Simulation summary

formula  case  method  remark  log10(R_Cu(111)/R_SiOCH) for uptake at 250 °C
bare Cu(111) versus methylated amorphous SiO2 (a model of SiOCH), with 2.8 Si-CH3 and 1.4 OH per nm²  initial uptake of bis(ethylcyclopentadienyl)ruthenium after the inhibitor hexanethiol (100 Pa; a layer with a one-molecule gap in each cell wherever it stays), precursor at 10 Pa  transition-state theory on optB88-vdW//r2SCAN+rVV10 (no better than guessing on published processes)  r2SCAN+rVV10 missed its lab check on sticking probabilities; first steps on ideal surfaces, not a film's selectivity; one patch of a glass that a learned potential made; the slab may have a lower form; this approach missed its lab check on selectivity; uptake on Cu(111) is rough; uptake on SiOCH may be too high  -10.7